First-principles data

The Y–Zr complex (Y_Hf–Zr_Hf) in monoclinic HfO2 (charge +1, spin 1, about C1 symmetry, nucleus: O with 2 Hf at 2.15 to 2.17 Å and 1 Y at 2.37 Å, with the most spin) was studied in PBEsol on HSE06 geometries, where its a_iso(¹⁷O) equals -9.81 MHz, its axial component of the ¹⁷O hyperfine tensor, (A∥ − A_iso)/2 equals -38.5 MHz, its electric quadrupole interaction constant eQV_zz/h of O-17 equals -8.57 MHz and its net spin within the atom's Voronoi cell equals 0.522 electrons.